Calculated properties

Nb2Pt9Al in P4/mmm by r2SCAN -> imaginary part of the dielectric constant due to interband transitions at 3 eV 30, imaginary part of the dielectric constant due to interband transitions at 5 eV 8.3
rhombohedral lithium barium cadmium germanide Li2BaCd2Ge2 in R-3m by r2SCAN -> imaginary part of the dielectric constant due to interband transitions at 3 eV 12, imaginary part of the dielectric constant due to interband transitions at 5 eV 6.5